Computed values

PBEsol run on AlAuHgO₄ (R3m, no. 160) finished: volume = 13 Å³/atom
r2SCAN run on In3Al3P3Sb2As (P1) finished: energy of formation = -0.4 eV/atom
MACE-MPA-0 (machine-learned potential) run on CaCsClI₂ (P4/mmm, no. 123) finished: volume = 43 Å³/atom
SevenNet-0 (machine-learned potential) run on Sr2ZrSnO6 (P4mm) finished: elastic constant C44 = 27.43 GPa, Poisson's ratio (Hill average) = 0.323, longitudinal speed of sound in a polycrystal = 6.198 km/s, transverse speed of sound in a polycrystal = 3.168 km/s, elastic Debye temperature = 434.3 K
PBEsol run on zinc metavanadate (C2, no. 5), +2.25% biaxial strain in the (001) plane finished: energy relative to the unstrained cell = 3.457 meV/atom, mean in-plane stress, positive in tension = 1.834 GPa
GFN1-xTB (tight binding) run on ZB gallium monoarsenide, +0.75% biaxial strain in the (001) plane finished: energy relative to the unstrained cell = 0.681 meV/atom, mean in-plane stress, positive in tension = 0.600 GPa
PBE run on InBi (P63/mmc) finished: density = 8.406 g/cm³, mean distance to the nearest neighbour = 3.178 Å, lattice constant a = 4.384 Å, lattice constant c = 7.687 Å, shortest distance from Bi to another atom = 3.178 Å
LDA+U run on ordered MnZr₀.₅Ti₀.₅O₃ (R3, no. 146) finished: largest spin moment on one atom = 4.530 μB